DFT results

- orthorhombic indium aluminum arsenide (In2AlAs3) (No. 20), (110) surface, 11.3 Å film: rMS-RPBEl (remark: doubtful: it includes the strain energy of another functional's geometry) E_surf 0.70 J m-2
- hexagonal intermetallic Au3Ag2In (No. 187): vdW-DF3-opt1 average DOS within approximately ±0.2 eV of the Fermi level 0.281 states/eV per atom
- triclinic Na2Ge3P3 (No. 2), P-site Sb (Sb_P) (site 3 of 3), 1 in 18: revPBE0+SOC (remark: doubtful: the cell isn't fully relaxed) calculated largest energy gap near the Fermi level 2.436 eV, calculated HOMO-LUMO gap 2.436 eV
- orthorhombic InGa3PAs3 (No. 25), neutral As-on-In antisite (As_In), 32-atom cell, from the pure elements: DFT-HSE06 (remark: doubtful: it includes the strain energy of another functional's geometry) formation energy 2.27 eV
- tetragonal scandium tin telluride (ScSnTe) (No. 129), (101) surface, 11.1 Å film: DFT-r2SCAN (remark: doubtful) average DOS within approximately ±0.2 eV of the Fermi level 0.332 states/eV per atom
- tetragonal intermetallic SrAu5Ga (100) (No. 119), 7.1 Å film: DFT-HSE06 calculated electronic band gap 0.00 eV
- MgAgCu (P4/nmm), (100) surface, 7.6 Å film: DFT (LDA) work function Φ 4.17 eV
- MoPt2-type WPt2, Pt-site Ca (Ca_Pt), 5.56% Ca: DFT-PBEsol average DOS within approximately ±0.4 eV of the Fermi level 0.581 states/eV per atom
- cubic intermetallic HfMn4Ga (No. 216), neutral C at an interstitial site (C_i), 24-atom cell, from the pure elements: DFT-r2SCAN (remark: doubtful: the cell may not be fully relaxed) formation energy -0.11 eV
- Sc3Co2Pd (P4/mmm), (110) surface, 8.9 Å film: DFT-r2SCAN average DOS within approximately ±0.2 eV of the Fermi level 0.557 states/eV per atom, spin polarization near EF 4.63 %, largest atomic spin magnetic moment 1.438 μ_B
- A15 V3Ir, Ir-site As (As_Ir), 1 in 8: DFT-r2SCAN unit cell dimension a 4.750 Å, average distance from the impurity site to the 12 nearest atoms 2.641 Å, relative change in volume per atom -0.352 %
- nevskite (bismuth monoselenide), Bi-site Ag (Ag_Bi) (site 2 of 3), 1 in 18: rVV10 (remark: doubtful) substitutional energy 0.90 eV
- monoclinic lanthanum platinum selenide (La6PtSe5) (No. 12): DFT-PBEsol average DOS within approximately ±0.4 eV of the Fermi level 0.583 states/eV per atom, Hill shear modulus 33.89 GPa, Hill Young's modulus EH 88.36 GPa, Poisson's ratio from the Hill-averaged bulk and shear moduli 0.304, longitudinal wave velocity of the polycrystalline aggregate 4.080 km s⁻¹, polycrystalline transverse sound velocity 2.167 km s⁻¹
- CaFe2Si2 (I4/mmm), Ge substituting for Si, 1 in 10: MACE-MPA-0 (machine-learned potential) substitutional energy 0.42 eV
- johachidolite CaAlB3O7, neutral vacancy on the Ca sublattice (V_Ca), 48-atom cell: BEEF-vdW total magnetic moment per cell 2 μ_B, largest atomic spin magnetic moment 0.196 μ_B
- intermetallic BaPdInSn2, (100)-oriented film, about 10 Å thick (on the ordered crystal's own axes), with Al for the outermost In: DFT-HSE06 calculated electronic band gap 0.00 eV